Computed values

At the DFT-HSE06 level, LuZnAsO (#166) shows a computed smallest direct gap of 1.165 eV. According to WC, LiIBr2 (#194) has a computed smallest direct gap of 0.597 eV.